Calculated properties

Mo1 O2 Sn1 in P3m1, no. 156
functional: rev-vdW-DF2
volume: 13.5 A^3/atom

Co1 Ga2 Hf6 in P6̄2m, no. 189
functional: DFT-PBEsol
volume: 18.6 A^3/atom

C1 Mg1 Sc3 in Pm3̄m, no. 221
functional: DFT (LDA)
volume: 18.5 A^3/atom

In5 Rh6 Ta1 in Cmmm, no. 65
functional: DFT-r2SCAN
volume: 16.4 A^3/atom

Cr1 La31 in Pm3̄m, no. 221
functional: DFT-r2SCAN
volume: 37.3 A^3/atom

Co1 Ni7 O48 Ta16 in C2/m, no. 12
functional: r²SCAN+U
volume: 11.3 A^3/atom

CaZrPd2 in Fm-3m
functional: DFT-r2SCAN
volume: 19.6 A^3/atom

Ba1 Cd1 Mg28 O32 Zn2 in I4/mmm, no. 139
functional: r²SCANh
volume: 9.9 A^3/atom

Ni1 O8 W2 Zn1 in P2/c, no. 13
functional: r²SCAN+U
volume: 10.8 A^3/atom

Co3 Pd1 in P6₃/mmc, no. 194
functional: DFT-r2SCAN
volume: 11.9 A^3/atom

full-Heusler Sr₂AuBi
functional: r²SCAN+rVV10
volume: 31.0 A^3/atom

O6 Si2 Zr1 in C2/c, no. 15
functional: r²SCAN+rVV10
volume: 12.7 A^3/atom